DFT-PBEsol gives monoclinic Sn3Si2GeN8 (#8) (under 5 GPa) (remark: without LO-TO splitting) a highest Γ-point phonon frequency of 889 cm⁻¹.

DFT-PBEsol gives monoclinic Ni3Ru4Ir (#10) (remark: without LO-TO splitting) a highest Γ-point phonon frequency of 255 cm⁻¹.